Formula  System  Functional  Remark  Result
gaseous AsHBr2  name: dibromoarsine  B2GP-PLYP-D3(BJ)//ωB97X-D3(BJ)  not checked against measurements  adiabatic ionization potential 9.60 eV; EA_vert 0.35 eV; EA_adiab 1.90 eV; vertical detachment energy of the anion 3.75 eV
gaseous CoH(CO)  name: carbonylhydridocobalt  PBE0-D3(BJ)//ωB97X-D3(BJ)  not checked against measurements; a ground state's spin is unsure  adiabatic ionization potential 8.27 eV